DFT results

Nb2Ta2CN3 (P3m1), neutral N_{C} defect, 32-atom cell, from the pure elements
functional: PET-OMAD-S (machine-learned potential)
defect formation energy: -1.34 eV

AlBP2, isolated sheet
functional: PBE0@PBE
calculated widest gap near the Fermi level: 3.186 eV
calculated gap between filled and empty levels: 3.186 eV

TaScLiS4 (P2/m), Cl_{S} defect (5-fold site), 25% Cl
functional: rev-vdW-DF2
density of states within about 0.4 eV of the Fermi level: 0.386 states/eV per atom

GaInAsSb(11-20) surface (P3m1), 8.6 Å film
functional: PBEsol
calculated smallest direct gap: 1.051 eV

Ge3SiO8 (C2/m), Ga_{Ge} defect (site 1 of 2), 11.1% Ga
functional: PBE
lattice constant a: 8.849 Å
lattice constant b: 5.728 Å
lattice constant c: 4.440 Å
mean distance from the doped site to its 6 nearest neighbours: 1.971 Å
change in volume per atom: 0.814 %

SnZnBr6 (R3)
functional: LDA
calculated smallest direct gap: 1.772 eV

Ni3Ta(100) surface (Pmmn), 8.4 Å film
functional: EAM (force field)
surface energy: 2.09 J/m2

In2AsSb (P3m1), neutral In_{Sb} defect, under +1% of biaxial strain in the (0001) plane, 36-atom cell
functional: HSEsol
largest spin moment on one atom: 0.000 μB